Calculated properties

orthorhombic Ru4TaZr3 [Pmmm, orthorhombic] by DFT (r2SCAN) -> DOS(E_F) (with SOC) 0.48 per eV per atom, SOC-corrected cohesive energy 6.71 eV atom⁻¹
orthorhombic AgPtY2 [Pmc21, orthorhombic] by DFT (r2SCAN) -> DOS(E_F) (with SOC) 0.59 per eV per atom
cubic HfIrMoTa [F-43m, cubic] by DFT (r2SCAN) -> DOS(E_F) (with SOC) 0.18 per eV per atom
orthorhombic NaPdPu2S4 [Cmcm, orthorhombic] by DFT (r2SCAN) -> DOS(E_F) (with SOC) 0.75 per eV per atom
tetragonal AtBi2EuO4 [P4/mmm, tetragonal] by DFT (r2SCAN) -> DOS(E_F) (with SOC) 0.25 per eV per atom
rhombohedral Ba2Rh3Sn [R-3m, rhombohedral] by DFT (r2SCAN) -> DOS(E_F) (with SOC) 0.49 per eV per atom
tetragonal AlB2Co5Ta2 [P4/mbm, tetragonal] by DFT (r2SCAN) -> DOS(E_F) (with SOC) 0.50 per eV per atom, SOC-corrected cohesive energy 5.87 eV atom⁻¹
orthorhombic In2Ir2PtSnY3 [Amm2, orthorhombic] by DFT (r2SCAN) -> DOS(E_F) (with SOC) 0.69 per eV per atom
tetragonal LaPPd2Sb [P4/nmm, tetragonal] by DFT (r2SCAN) -> DOS(E_F) (with SOC) 0.30 per eV per atom
cubic CoGaIrSc [F-43m, cubic] by DFT (r2SCAN) -> DOS(E_F) (with SOC) 0.29 per eV per atom
Ba2CuAu4Ga3 [P-4m2] by DFT (r2SCAN) -> DOS(E_F) (with SOC) 0.50 per eV per atom
orthorhombic Au2BaSe4V [I222, orthorhombic] by r2SCAN+rVV10 -> DOS(E_F) (with SOC) 0.10 per eV per atom
tetragonal InPd4Sn3Y2 [P-4m2, tetragonal] by DFT (r2SCAN) -> DOS(E_F) (with SOC) 0.48 per eV per atom
UBi2 [P4/nmm] by r2SCAN+rVV10 -> DOS(E_F) (with SOC) 0.73 per eV per atom
PrCm5N6 [C2/m] by DFT (r2SCAN) -> DOS(E_F) (with SOC) 0.10 per eV per atom
Ti6RhSn2 [P-62m] by DFT (r2SCAN) -> DOS(E_F) (with SOC) 0.84 per eV per atom
Ti12Ga3Sn [Pmmm] by DFT (r2SCAN) -> DOS(E_F) (with SOC) 1.03 per eV per atom
tetragonal CFePtY2 [P4/mmm, tetragonal] by DFT (r2SCAN) -> DOS(E_F) (with SOC) 0.46 per eV per atom, SOC-corrected cohesive energy 5.75 eV atom⁻¹
monoclinic Cl2H2I [C2/c, monoclinic] by r2SCAN+rVV10 -> DOS(E_F) (with SOC) 0.07 per eV per atom
monoclinic PbPo4Tm4 [C2/m, monoclinic] by r2SCAN+rVV10 -> DOS(E_F) (with SOC) 0.13 per eV per atom
orthorhombic GePt2Sr [Pnma, orthorhombic] by DFT (r2SCAN) -> DOS(E_F) (with SOC) 0.37 per eV per atom
hexagonal PSb2Sc6 [P-62m, hexagonal] by DFT (r2SCAN) -> DOS(E_F) (with SOC) 0.71 per eV per atom
BaCdSbCl [P4/nmm] by r2SCAN+rVV10 -> DOS(E_F) (with SOC) 0.014 per eV per atom
Sc5TeSe5 [C2/m] by DFT (r2SCAN) -> DOS(E_F) (with SOC) 0.46 per eV per atom